First-principles data

According to DFT (r2SCAN), La3Ga5HfO14 (lanthanum gallium hafnium oxide) [P321] has a density of 6.29 g/cm³, an energy above competing phases of 4 meV/atom and a cohesive energy of 6.00 eV/atom.

At the DFT (r2SCAN) level, AgAlTeS [Cc] shows a density of 4.78 g/cm³, an energy above competing phases of 48 meV/atom and a cohesive energy of 3.56 eV/atom.

According to DFT (r2SCAN), SiAs [P63/mmc] has a density of 3.57 g/cm³, an energy above competing phases of 16 meV/atom and a cohesive energy of 3.88 eV/atom. In experiments on SiAs (C2/m), the density is 3.76 g/cm³.

At the DFT (r2SCAN) level, Mn6FeSnN2 (manganese iron tin nitride) [P4/mmm] shows a density of 6.86 g/cm³, an energy above competing phases of 23 meV/atom, a cohesive energy of 3.98 eV/atom and a states at Fermi level of 0.35 per eV per atom.

At the DFT (r2SCAN) level, Sc8OsCu2 [C2/m] shows a density of 5.04 g/cm³, an energy above competing phases of -14 meV/atom, a cohesive energy of 4.62 eV/atom and a states at Fermi level of 0.35 per eV per atom.

According to DFT (r2SCAN), ScMnSi (scandium manganese silicide) [P-62m] has a density of 4.30 g/cm³, an energy above competing phases of 8 meV/atom, a cohesive energy of 4.65 eV/atom and a states at Fermi level of 0.56 per eV per atom. Experiment gives it a density of 4.44 g/cm³ (Fe2P type, X-ray density, X-ray diffraction).

According to DFT (r2SCAN), cubic BaTiO3 [Pm-3m] has a density of 6.08 g/cm³, an energy above competing phases of 9 meV/atom and a cohesive energy of 6.45 eV/atom. In the lab, BaTiO3 (Pm-3m) shows a density of 6.02 g/cm³ (cubic).

At the DFT (PBEsol) level, intermetallic La3Zn2Sn2 [Immm] shows a density of 6.79 g/cm³, an energy above competing phases of 13 meV/atom and a states at Fermi level of 0.77 per eV per atom.

According to r2SCAN+rVV10, Li2ZrN2 (lithium zirconium nitride) [P-3m1] has a density of 4.39 g/cm³, an energy above competing phases of -115 meV/atom and a cohesive energy of 5.11 eV/atom.

At the r2SCAN+U level, perovskite GdNiO3 [Pnma] shows a density of 8.08 g/cm³ and an energy above competing phases of -23 meV/atom.

According to DFT (r2SCAN), intermetallic Sm3Cu2Ga3 [Cmcm] has a density of 7.78 g/cm³, an energy above competing phases of 19 meV/atom and a states at Fermi level of 0.66 per eV per atom.

At the DFT (r2SCAN) level, Cu2ZnSnTe3Se [Cm] shows a density of 5.90 g/cm³, an energy above competing phases of 39 meV/atom and a cohesive energy of 3.05 eV/atom.

At the r2SCAN+U level, Ni3(PO4)2 [Cmce] shows a density of 4.83 g/cm³ and an energy above competing phases of 23 meV/atom.

According to DFT (r2SCAN), Ba2IrO4 (barium iridium oxide) [I4/mmm] has a density of 8.19 g/cm³, an energy above competing phases of 14 meV/atom, a cohesive energy of 5.35 eV/atom and a states at Fermi level of 0.38 per eV per atom.

At the r2SCAN+rVV10 level, Ba2SrTi2O7 (barium strontium titanium oxide) [I4mm] shows a density of 5.77 g/cm³, an energy above competing phases of 10 meV/atom and a cohesive energy of 6.43 eV/atom.

According to r2SCAN+rVV10, CsAuSnTe3 (cesium gold tin telluride) [C2/m] has a density of 5.90 g/cm³, an energy above competing phases of 15 meV/atom and a cohesive energy of 3.07 eV/atom.

At the DFT (r2SCAN) level, ordered Ga0.75Al0.25N [Pm] shows a density of 5.45 g/cm³, an energy above competing phases of 4 meV/atom and a cohesive energy of 4.80 eV/atom.

At the DFT (r2SCAN) level, Ba5Ga5Sn [P-6m2] shows a density of 5.59 g/cm³, an energy above competing phases of 9 meV/atom, a cohesive energy of 3.11 eV/atom and a states at Fermi level of 0.37 per eV per atom.

At the r2SCAN+rVV10 level, Pr6P5 (praseodymium phosphide) [C2/m] shows a density of 5.35 g/cm³, an energy above competing phases of -8 meV/atom and a states at Fermi level of 0.43 per eV per atom.

According to DFT (r2SCAN), TaRh [Pmma] has a density of 15.07 g/cm³, an energy above competing phases of 30 meV/atom, a cohesive energy of 7.19 eV/atom and a states at Fermi level of 0.75 per eV per atom.

According to DFT (r2SCAN), LaNi2B2 (lanthanum nickel boride) [I4/mmm] has a density of 6.86 g/cm³, an energy above competing phases of 96 meV/atom, a cohesive energy of 5.52 eV/atom and a states at Fermi level of 0.67 per eV per atom.

At the DFT (r2SCAN) level, D019 Mn3Ga [P63/mmc] shows a density of 6.70 g/cm³, an energy above competing phases of 19 meV/atom, a cohesive energy of 3.28 eV/atom and a states at Fermi level of 0.59 per eV per atom. In the lab, Mn3Ga (tetragonal, I4/mmm) shows a density of 7184 kg/m³ (300 K, from X-ray cell).

At the DFT (r2SCAN) level, intermetallic Ba3Sn2 [P4_32_12] shows a density of 5.36 g/cm³, an energy above competing phases of -3 meV/atom and a cohesive energy of 3.33 eV/atom.

According to DFT (r2SCAN), SmTiGe (samarium titanium germanide) [P4/nmm] has a density of 6.81 g/cm³ and a states at Fermi level of 0.61 per eV per atom.

According to DFT (r2SCAN), intermetallic La2Pd3Au4 [Cmcm] has a density of 12.83 g/cm³, an energy above competing phases of -7 meV/atom, a cohesive energy of 4.54 eV/atom and a states at Fermi level of 0.38 per eV per atom.

At the DFT (r2SCAN) level, tetragonal LaVO4 [I4_1/amd] shows a density of 4.62 g/cm³ and a cohesive energy of 6.61 eV/atom.

At the DFT (r2SCAN) level, Sc16AlGe15O56 [R-3m] shows a density of 5.12 g/cm³, an energy above competing phases of 16 meV/atom, a cohesive energy of 6.03 eV/atom and a states at Fermi level of 0.22 per eV per atom.

At the DFT (r2SCAN) level, Cu3TiSe4 (copper titanium selenide) [P-43m] shows a density of 5.16 g/cm³, an energy above competing phases of -18 meV/atom, a cohesive energy of 3.95 eV/atom and a states at Fermi level of 1.10 per eV per atom.

At the r2SCAN+D4 level, AsO2 [Pnma] shows a density of 4.38 g/cm³ and an energy above competing phases of -6 meV/atom.

According to r2SCAN+rVV10, HgTl2Sb (mercury thallium antimonide) [P4/mmm] has a density of 10.99 g/cm³, a cohesive energy of 2.01 eV/atom and a states at Fermi level of 0.399 per eV per atom.

At the r2SCAN+rVV10 level, ordered Mg0.5Hg0.25Cd0.25S [Pc] shows a density of 4.27 g/cm³, an energy above competing phases of 40 meV/atom and a cohesive energy of 3.32 eV/atom.

At the r2SCAN+rVV10 level, Ag2CuAsTe4 [I-4] shows a density of 6.15 g/cm³, an energy above competing phases of 52 meV/atom, a cohesive energy of 2.92 eV/atom and a states at Fermi level of 0.18 per eV per atom.